Calculated properties

Q: What does LAK with a full core hole on r2SCAN geometries give for an O atom (neighbours Zn at 1.91 Å (which has 4 O), Ga at 1.94 Å (5 O), In at 2.06 Å (5 O)) in amorphous InGaZnO4 of low density (5.53 g/cm³) (defect-free, quenched sample 1, 1 eV broadening, energy scale calibrated to ZnO's measured peak) (remark: such values missed their lab check; a learned potential made the glass)?
A: The E_peak (O K-edge XAS, peak 5 of 5) is 546.4 eV.

Q: What does LAK with a full core hole on r2SCAN geometries give for an O atom (neighbours Ga at 1.82 Å (which has 4 O), Ga at 1.86 Å (5 O), In at 2.25 Å (6 O)) in amorphous InGaZnO_x (In/Ga/Zn molar ratio 1/3/2) (sample 1, generated by quenching, no defect introduced, smeared by 1 eV, energy axis anchored to the peak position measured for ZnO) (remark: such values missed their lab check; a learned potential made the glass)?
A: The E_peak (O K-edge XAS, peak 5 of 5) is 545.1 eV.

Q: What does r2SCAN with half a core hole give for an O atom (neighbours Zn at 1.97 Å (which has 4 O), Zn at 2.02 Å (4 O), In at 2.08 Å (5 O), Zn at 2.10 Å (5 O); 2.47 Å from the defect) at an O vacancy (charge +2; the missing O was bonded to 2 In and 2 Zn; nearest metals Zn at 2.1 Å, In at 2.4 Å, In at 2.5 Å, Zn at 2.5 Å and In at 3.2 Å) in amorphous InGaZnO_x (In/Ga/Zn molar ratio 3/1/2) (broadening of 1 eV, energy axis shifted so the ZnO peak matches experiment) (remark: such values missed their lab check; a learned potential made the glass)?
A: The E_peak (O K-edge XAS, peak 5 of 5) is 544.4 eV.

Q: What does r2SCAN with half a core hole give for an O atom (neighbours Ga at 1.78 Å (which has 4 O), Ga at 1.80 Å (4 O), Zn at 2.16 Å (5 O)) in amorphous InGaZnO_x (In/Ga/Zn molar ratio 1/3/6) (sample 2, generated by quenching, no defect introduced, smeared by 1 eV, energy axis anchored to the peak position measured for ZnO) (remark: such values missed their lab check; a learned potential made the glass)?
A: The E_peak (O K-edge XAS, peak 5 of 5) is 546.1 eV.

Task: estimate the r2SCAN with half a core hole result for an O atom (neighbours Ga at 1.88 Å (which has 5 O), Zn at 1.92 Å (4 O), In at 2.10 Å (5 O)) in amorphous In-Ga-Zn oxide (In:Ga:Zn = 1:1:2) (defect-free, quenched sample 1, 1 eV broadening, energy scale calibrated to ZnO's measured peak) (remark: such values missed their lab check; a learned potential made the glass).
Answer: E_peak (O K-edge XAS, peak 5 of 5) 543.8 eV